First-principles data

When a Si monovacancy complexed with a C monovacancy in 3C-silicon carbide (3C polytype, charge +1, spin 3/2, about C3v symmetry, nucleus: Si with 4 C at 1.84 to 1.89 Å, 1.84 Å from the atom with the most spin, mean of 6 alike) is calculated with DD-PBE0 on HSE06 geometries (remark: a state with opposed spins is lower; not HSE06's ground state), the spin-up minus spin-down electron count in the atom's Voronoi cell is 0.013 electrons.

When Zn at a substitutional site complexed with In at a substitutional site in silicon-I (charge 0, spin 1/2, about Cs symmetry, nucleus: Si with 4 Si at 2.35 to 2.36 Å, 3.78 Å from the atom with the most spin, mean of 2 alike) is calculated with DD-PBE0 on HSE06 geometries (remark: the cell is far too small for this state), the spin-up minus spin-down electron count in the atom's Voronoi cell is 0.012 electrons.

When a substitutional Sn impurity at the Hf site in monoclinic hafnium oxide (charge +1, spin 1/2, about C1 symmetry, nucleus: Hf with 7 O at 2.03 to 2.21 Å, 2.17 Å from the atom with the most spin) is calculated with DFT-HSE06, the spin-up minus spin-down electron count in the atom's Voronoi cell is -0.013 electrons, the p-orbital spin population in the atom's PAW sphere is -0.001 electrons and the d-projected spin magnetization within the atom's PAW sphere is -0.012 electrons.